Simulation summary

GGA-PBE predicts that PtLi2C2 (P-3m1) has an atomic volume of 13.6 Å^3/atom.

rev-vdW-DF2 gives a sheet of MgAl2S4 an average in-plane Young's modulus of the sheet of 114.1 N/m.

Experimentally, unstrained WSe2 (2H, P63/mmc) has a smallest direct gap of 1.73 eV. optB88-vdW predicts that WSe2 (P63/mmc) (on the lattice of WS2) has a calculated direct band gap of 1.556 eV.

GGA-PBEsol gives ZnMg6O7 (R-3m) (uniaxial strain ε = -1% along [11-20]) an atomic volume of 9.3 Å^3/atom.

GGA-PBEsol predicts that CGeSi10 (Cm) has an atomic volume of 18.4 Å^3/atom.

GGA-PBE gives cubic sodium tetraselenoantimonate ((001) plane strained biaxially by -1.2%) (remark: doubtful) a static dielectric constant κ of 14.2.

GGA-PBEsol gives Mo2CrCN2 (Imm2) a D_calc of 8.225 g/cm³, a mean nearest-neighbour (NN) spacing of 2.062 angstrom, a cell length a of 2.967 angstrom, a length of lattice vector b of 4.198 angstrom, a cell parameter along the c axis of 9.203 angstrom and an average distance from the Mo site to its 6 nearest neighbors of 2.162 angstrom.

PET-MAD-S 1.6 (machine-learned potential) predicts that tetragonal barium metatitanate (P4mm) (+1.5% (001) biaxial strain, out-of-plane dimension fixed) has an E(ε) − E(0) of 6.752 meV atom⁻¹ and an average in-plane normal stress (+ tensile, − compressive) of 5.371 GPa.

rSCAN predicts that Zn3S2Se (P3m1) has a calculated VBM–CBM gap of 2.15 eV.

GGA-PBE gives Ba2ZrSnO6 (Fm-3m) (on the lattice of Ba2TiSnO6) a mean nearest-neighbour (NN) spacing of 2.221 angstrom and an average distance from the Zr site to its 6 nearest neighbors of 2.062 angstrom.

GGA-PBE predicts that BiAlO4 (P-421m) has a calculated direct band gap of 0.659 eV.

GGA-PBE predicts that InAlB2N4 (Pm) (+2% biaxial strain in the (010) plane) has an E(ε) − E(0) of 9.864 meV atom⁻¹ and an average in-plane normal stress (+ tensile, − compressive) of 7.886 GPa.